Computed values

| Compound | Space group | Case | Method | Remark | Result |
|---|---|---|---|---|---|
| ZrZn | Pm-3m | - | OFR2 | doubtful | avg. Fermi velocity vF 2.686 10⁵ m/s; Drude plasma energy ħω_p averaged over directions 1.769 eV |
| iridium zinc silicide (Ir2ZnSi) | P4/mmm | - | rev-vdW-DF2 | doubtful | avg. Fermi velocity vF 5.888 10⁵ m/s |
| GaSn intermetallic | P-6m2 | - | PBEsol+SOC | doubtful | avg. Fermi velocity vF 12.66 10⁵ m/s |
| NiAs-type ScTe | P63/mmc | - | AM05 | doubtful | avg. Fermi velocity vF 2.961 10⁵ m/s |
| AuInAg2 | P4mm | - | r2SCAN | doubtful | avg. Fermi velocity vF 11.16 10⁵ m/s |
| CdNbNi2 intermetallic | P4/mmm | on the lattice of CdNbPt2 | HSE06 | doubtful | avg. Fermi velocity vF 4.612 10⁵ m/s |
| ScPdIn2 intermetallic | P4/mmm | - | r²SCAN+SOC | - | avg. Fermi velocity vF 4.154 10⁵ m/s |
| silver indium sulfide (AgInS2) | P3m1 | on the lattice of AgInSe2 | OFR2 | - | avg. Fermi velocity vF 2.581 10⁵ m/s |
| ZrCdGa2 intermetallic | P4/mmm | - | PBEsol+SOC | doubtful | avg. Fermi velocity vF 7.424 10⁵ m/s |
| Zn3Al intermetallic | Cmmm | - | optPBE-vdW | - | avg. Fermi velocity vF 13.30 10⁵ m/s |
| Ta2MoZn intermetallic | P4/mmm | - | optB88-vdW | doubtful | avg. Fermi velocity vF 3.955 10⁵ m/s |
| AuGeAs2 | C2/m | at 20 GPa | BLYP | doubtful | avg. Fermi velocity vF 9.829 10⁵ m/s |
| Ba2GaAl intermetallic | R3m | +3% biaxial strain in the (0001) plane | r2SCAN | doubtful | avg. Fermi velocity vF 2.522 10⁵ m/s |
| AuCu I | - | - | r2SCAN | doubtful | avg. Fermi velocity vF 9.905 10⁵ m/s |
| Re3Ga | Fm-3m | - | LDA | doubtful | avg. Fermi velocity vF 3.560 10⁵ m/s |
| Li3Zn | P4/mmm | - | PBEsol | doubtful | avg. Fermi velocity vF 6.090 10⁵ m/s |
| AgPdZn2 intermetallic | P4/mmm | - | HSE06 | doubtful | avg. Fermi velocity vF 10.72 10⁵ m/s |
| Au2AgZn intermetallic | P4/mmm | - | LDA | doubtful | avg. Fermi velocity vF 12.09 10⁵ m/s |
| scandium indium telluride (Sc2InTe) | R3m | - | LDA | doubtful | avg. Fermi velocity vF 2.793 10⁵ m/s |
| InCuSb2 | Cmmm | - | PBEsol | doubtful | avg. Fermi velocity vF 8.106 10⁵ m/s |
| CuAu-type InMg | - | - | r2SCAN | doubtful | avg. Fermi velocity vF 12.99 10⁵ m/s |
| BaIr intermetallic | R-3m | at 8 GPa | r2SCAN | - | avg. Fermi velocity vF 2.803 10⁵ m/s; maximum spin magnetic moment on a single atom 0.000 Bohr magnetons |
| Ti3Sn intermetallic | Pm-3m | -0.5% uniaxial strain along [111] | r2SCAN | doubtful | avg. Fermi velocity vF 1.901 10⁵ m/s |
| Ba3Ca | P4/mmm | on the lattice of Ba3Sr | PBEsol | - | avg. Fermi velocity vF 2.102 10⁵ m/s; Drude plasma energy ħω_p averaged over directions 2.184 eV; in-plane Drude plasma frequency 2.155 eV; Drude plasma energy ħω_p along the c axis 2.241 eV; product of resistivity and electron mean free path, averaged over directions 27.26 10⁻¹⁶ Ω m²; ρλ figure of merit for basal-plane transport 28.33 10⁻¹⁶ Ω m² |
| NiSn2 | R-3m | on the lattice of AuSn2 | MS2 | doubtful | avg. Fermi velocity vF 7.355 10⁵ m/s |
| L12 AgCu3 | Pm-3m | on the lattice of PdCu3 | PBEsol | doubtful | avg. Fermi velocity vF 8.905 10⁵ m/s |
| yttrium rhodium carbide (YRhC2) | Amm2 | - | PBEsol | doubtful | avg. Fermi velocity vF 3.534 10⁵ m/s |
| Zr2WMo intermetallic | P4mm | - | PBEsol | doubtful | avg. Fermi velocity vF 3.961 10⁵ m/s |
| titanium germanide (TiGe) | P4/mmm | - | optB88-vdW | doubtful | avg. Fermi velocity vF 3.835 10⁵ m/s |
| SrCa2Cd intermetallic | P4mm | - | r²SCAN+SOC | doubtful | avg. Fermi velocity vF 3.727 10⁵ m/s |
| TaAu2Cu intermetallic | P4mm | - | MS2 | doubtful | avg. Fermi velocity vF 4.724 10⁵ m/s |
| Zr3Mg intermetallic | Pmmm | - | optB86b-vdW | doubtful | avg. Fermi velocity vF 2.386 10⁵ m/s |